First-principles data

Calculations on AuAgRb₂Cs₂P₂ (C2, #5) with HSE yield a mean nearest-neighbour (NN) distance of gold for a coordination number of 2 of 2.407 Å and a mean nearest-neighbour (NN) distance of silver for a coordination number of 2 of 2.453 Å.